DFT results

| crystal | symmetry | system | theory | remark | result |
|---|---|---|---|---|---|
| TiSb2 | I4/mcm | holes | HSE06 + SOC | - | Seebeck coefficient at 300 K and a carrier concentration of 1e+18 cm⁻³ -18 μV/K; Seebeck coefficient at 300 K and a carrier concentration of 1e+19 cm⁻³ -18 μV/K; Seebeck coefficient at 300 K and a carrier concentration of 1e+20 cm⁻³ -18 μV/K; Seebeck coefficient at 300 K and a carrier concentration of 1e+21 cm⁻³ 14 μV/K |
| MgGaRhO4 | Imma | electrons | r2SCAN + SOC | The undoped crystal's own electrons and holes change the coefficient by 10 μV/K or more up to 10¹⁸ per cm³ at 900 K, and the second set's often at heavier doping and lower temperature too. Those values hang on the gap, and on giving electrons and holes the same relaxation time. r2SCAN usually makes a gap too narrow. HSE06 gives these bands a gap of 2.60 eV | Seebeck coefficient at 300 K and a carrier concentration of 1e+18 cm⁻³ -417 μV/K; Seebeck coefficient at 300 K and a carrier concentration of 1e+19 cm⁻³ -225 μV/K; Seebeck coefficient at 300 K and a carrier concentration of 1e+20 cm⁻³ -77 μV/K; Seebeck coefficient at 300 K and a carrier concentration of 1e+21 cm⁻³ -54 μV/K |
| double perovskite MoZnBa₂O₆ | - | hole carriers | r2SCAN + SOC | - | Seebeck coefficient at 300 K and a carrier concentration of 1e+18 cm⁻³ 749 μV/K; Seebeck coefficient at 300 K and a carrier concentration of 1e+19 cm⁻³ 550 μV/K; Seebeck coefficient at 300 K and a carrier concentration of 1e+20 cm⁻³ 352 μV/K; Seebeck coefficient at 300 K and a carrier concentration of 1e+21 cm⁻³ 158 μV/K |
| ordered GeTe₀.₅Se₀.₅ | Pmc2₁ | free carriers (electrons) | r2SCAN + SOC | The undoped crystal's own electrons and holes change the coefficient by 10 μV/K or more up to 10¹⁹ per cm³ at 600 K and up to 10²⁰ at 900 K, and the second set's often at heavier doping and lower temperature too. Those values, of which some even have their sign reversed, hang on the gap, and on giving electrons and holes the same relaxation time. r2SCAN usually makes a gap too narrow. HSE06 gives these bands a gap of 0.36 eV | Seebeck coefficient at 300 K and a carrier concentration of 1e+18 cm⁻³ -417 μV/K; Seebeck coefficient at 300 K and a carrier concentration of 1e+19 cm⁻³ -242 μV/K; Seebeck coefficient at 300 K and a carrier concentration of 1e+20 cm⁻³ -99 μV/K; Seebeck coefficient at 300 K and a carrier concentration of 1e+21 cm⁻³ -35 μV/K |
| Al₂ZnTe₃Se | P1 | free carriers (electrons) | HSE06 + SOC | - | Seebeck coefficient at 300 K and a carrier concentration of 1e+18 cm⁻³ -327 μV/K; Seebeck coefficient at 300 K and a carrier concentration of 1e+19 cm⁻³ -158 μV/K; Seebeck coefficient at 300 K and a carrier concentration of 1e+20 cm⁻³ -66 μV/K; Seebeck coefficient at 300 K and a carrier concentration of 1e+21 cm⁻³ -39 μV/K |
| La₂Ba₂O₅ | Pnma | free carriers (electrons) | HSE06 + SOC | - | Seebeck coefficient at 300 K and a carrier concentration of 1e+18 cm⁻³ -406 μV/K; Seebeck coefficient at 300 K and a carrier concentration of 1e+19 cm⁻³ -215 μV/K; Seebeck coefficient at 300 K and a carrier concentration of 1e+20 cm⁻³ -70 μV/K |
| In3GeO6 | Cmc21 | holes | HSE06 + SOC | - | Seebeck coefficient at 300 K and a carrier concentration of 1e+18 cm⁻³ -1 μV/K; Seebeck coefficient at 300 K and a carrier concentration of 1e+19 cm⁻³ -1 μV/K; Seebeck coefficient at 300 K and a carrier concentration of 1e+20 cm⁻³ -1 μV/K; Seebeck coefficient at 300 K and a carrier concentration of 1e+21 cm⁻³ -3 μV/K |
| Ca₃P₄ | Fdd2 | hole carriers | r2SCAN + SOC | The undoped crystal's own electrons and holes change the coefficient by 10 μV/K or more up to 10¹⁹ per cm³ at 900 K, and the second set's often at heavier doping and lower temperature too. Those values hang on the gap, and on giving electrons and holes the same relaxation time. r2SCAN usually makes a gap too narrow. HSE06 gives these bands a gap of 1.47 eV | Seebeck coefficient at 300 K and a carrier concentration of 1e+18 cm⁻³ 671 μV/K; Seebeck coefficient at 300 K and a carrier concentration of 1e+19 cm⁻³ 473 μV/K; Seebeck coefficient at 300 K and a carrier concentration of 1e+20 cm⁻³ 277 μV/K; Seebeck coefficient at 300 K and a carrier concentration of 1e+21 cm⁻³ 87 μV/K |
| LiCaGaN2 | P21/c | electrons | HSE06 + SOC | - | Seebeck coefficient at 300 K and a carrier concentration of 1e+18 cm⁻³ -334 μV/K; Seebeck coefficient at 300 K and a carrier concentration of 1e+19 cm⁻³ -152 μV/K; Seebeck coefficient at 300 K and a carrier concentration of 1e+20 cm⁻³ -50 μV/K; Seebeck coefficient at 300 K and a carrier concentration of 1e+21 cm⁻³ -47 μV/K |
| orthorhombic perovskite GaLaO₃ | - | hole carriers | HSE06 + SOC | - | Seebeck coefficient at 300 K and a carrier concentration of 1e+18 cm⁻³ 777 μV/K; Seebeck coefficient at 300 K and a carrier concentration of 1e+19 cm⁻³ 578 μV/K; Seebeck coefficient at 300 K and a carrier concentration of 1e+20 cm⁻³ 382 μV/K; Seebeck coefficient at 300 K and a carrier concentration of 1e+21 cm⁻³ 192 μV/K |
| HgAgSbSe₂ | P2₁/m | hole carriers | r2SCAN + SOC | The undoped crystal's own electrons and holes change the coefficient by 10 μV/K or more up to 10¹⁸ per cm³ at 300 K, up to 10¹⁹ at 600 K and up to 10²⁰ at 900 K, and the second set's often at heavier doping and lower temperature too. Those values, of which some even have their sign reversed, hang on the gap, and on giving electrons and holes the same relaxation time. r2SCAN usually makes a gap too narrow. HSE06 gives these bands a gap of 0.33 eV | Seebeck coefficient at 300 K and a carrier concentration of 1e+18 cm⁻³ 337 μV/K; Seebeck coefficient at 300 K and a carrier concentration of 1e+19 cm⁻³ 195 μV/K; Seebeck coefficient at 300 K and a carrier concentration of 1e+20 cm⁻³ 103 μV/K; Seebeck coefficient at 300 K and a carrier concentration of 1e+21 cm⁻³ 51 μV/K |
| AlPSe2S2 | P222 | holes | r2SCAN + SOC | - | Seebeck coefficient at 300 K and a carrier concentration of 1e+18 cm⁻³ 562 μV/K; Seebeck coefficient at 300 K and a carrier concentration of 1e+19 cm⁻³ 365 μV/K; Seebeck coefficient at 300 K and a carrier concentration of 1e+20 cm⁻³ 181 μV/K; Seebeck coefficient at 300 K and a carrier concentration of 1e+21 cm⁻³ 44 μV/K |